* tetragonal PtAu$_2$ in I4/mmm, element: Au: PBEsol, harmonic root-mean-square displacement of Au along one axis at 298 K by PBEsol 0.080 Å